Formula  System  Functional  Remark  Result
2-atom Al cluster on a free-standing MoS2 monolayer with 1/16 of the top-layer S atoms removed  putative global minimum, unreacted with the surface  HSE06+D3(BJ)//r2SCAN+rVV10  the same calculation in r2SCAN+rVV10 missed its lab check; the flat form isn't level  average binding energy per atom of the supported cluster, free-atom reference (positive = bound) 3.45 eV
Sn_4 cluster on the bare buckled-dimer Si(100) surface in its p(2×2) cell  putative global minimum, unreacted with the surface  r2SCAN+rVV10  this method missed its lab check; the flat form isn't level  average binding energy per atom of the supported cluster, free-atom reference (positive = bound) 3.77 eV; E_frag (2 + 2 atoms, fragments adsorbed) 0.00 eV
4-atom Sn cluster on the bare α-Al2O3(0001) surface  putative global minimum, unreacted with the surface  PBEsol  the same calculation in r2SCAN+rVV10 missed its lab check; the program warned about an electronic state; the flat form isn't level  average binding energy per atom of the supported cluster, free-atom reference (positive = bound) 3.12 eV